Within GGA-PBEsol, Co3Cu3Sb2 [Amm2] is found to have an E_f of 0.09 eV/atom. Ga4Al3SbAs6 [R3m] was studied in r²SCAN, where its E_f equals -0.46 eV/atom. HfNb3Si2C6 [P3m1] was studied in HSE (remark: doubtful: it includes the strain energy of another functional's geometry), where its E_f equals 0.01 eV/atom. Within GGA-PBEsol, NbMn2Ga [Fm-3m] is found to have an E_f of -0.21 eV/atom. TaTiV5Pd [Immm] was studied in MS-B86bl (remark: doubtful: it includes the strain energy of another functional's geometry), where its E_f equals -0.03 eV/atom. Within TM, TiW2Ge2 [P4/mbm] (remark: doubtful: it includes the strain energy of another functional's geometry) is found to have an E_f of -0.08 eV/atom. Within GGA-PBEsol, InGaAl4Sb4As2 [Cm] is found to have an E_f of -0.16 eV/atom. Within GGA-PBEsol, Sc4Ag2MgAl [R-3m] is found to have an E_f of -0.25 eV/atom. Sr2MnNbO6 [Fm-3m] was studied in DFT-LDA (remark: doubtful: it includes the strain energy of another functional's geometry), where its E_f equals -3.08 eV/atom. Cu2ScAlSe4 [I-42m] was studied in GGA-PBEsol, where its E_f equals -0.77 eV/atom. NiTa2F12 [P-1] was studied in MS-PBEl (remark: doubtful: it includes the strain energy of another functional's geometry), where its E_f equals -2.81 eV/atom. Cr2Nb2C3 [C2/m] was studied in rMS-RPBEl (remark: doubtful: it includes the strain energy of another functional's geometry), where its E_f equals -0.33 eV/atom. Within GGA-PBEsol, AgSc2CSn [P4/mmm] is found to have an E_f of -0.39 eV/atom. PtPdAgIn [Pmmm] was studied in optB86b-vdW (remark: doubtful: it includes the strain energy of another functional's geometry), where its E_f equals -0.35 eV/atom. Within r²SCAN, Heusler ZrCo2Al is found to have an E_f of -0.53 eV/atom. PbHfO3 [I4/m] was studied in GGA-PBEsol, where its E_f equals -2.58 eV/atom. Within GGA-PBEsol, BaNbSbO6 [P312] is found to have an E_f of -2.41 eV/atom. Within MACE-MPA-0 (machine-learned potential), Nb3Ni4 [I4/mmm] is found to have an E_f of -0.18 eV/atom. Within DFT-LDA, TaSeS [R3m] (R3m order with 25% unlike pairs) (remark: doubtful: it includes the strain energy of another functional's geometry) is found to have an E_f of -1.04 eV/atom. C10H8BCl2N2 [P-1] was studied in rVV10, where its E_f equals -0.25 eV/atom. Ti6C2O [P42/mnm] was studied in HSE, where its E_f equals -1.18 eV/atom. Within HSE, KCaTa2O6 [Cmmm] (remark: doubtful: it includes the strain energy of another functional's geometry) is found to have an E_f of -2.86 eV/atom. HfZrV6Ge4 [Amm2] was studied in GGA-PBEsol, where its E_f equals -0.49 eV/atom. Pt2Ni3Si4 [P3m1] was studied in r2SCAN+rVV10, where its E_f equals -0.35 eV/atom. perovskite YRuO3 was studied in SevenNet-0 (machine-learned potential), where its E_f equals -2.18 eV/atom. Within WC, Sr2TaO4 [I4/mmm] (remark: doubtful: it includes the strain energy of another functional's geometry) is found to have an E_f of -2.89 eV/atom. Within r²SCAN, AgCu6 [R-3m] is found to have an E_f of 0.10 eV/atom. Hf2MnFe3 [R-3m] was studied in r²SCAN, where its E_f equals -0.24 eV/atom. Within RPA@r2SCAN, CaSnZn2O4 [P2/m] is found to have an E_f of -1.73 eV/atom. Cs3RbK2BiAs [P3m1] was studied in GGA-PBEsol, where its E_f equals -0.34 eV/atom. Ti3Mo3CN5 [P3m1] was studied in HSE (remark: doubtful: it includes the strain energy of another functional's geometry), where its E_f equals -0.90 eV/atom. Within WC, Cs2MgSnTe4 [I-42m] is found to have an E_f of -0.75 eV/atom.